DFT results

Within DFT (r2SCAN), the symmetric (310)[001] tilt GB (Σ = 5) in L1_2-phase Al3Sc decorated with N interstitials (solute coverage 0.95 atoms/nm²) (remark: not checked against measurements) is found to have a segregation energy from the same sort of site in bulk Al3Sc (negative if bound) at the most stable site of -1.18 eV.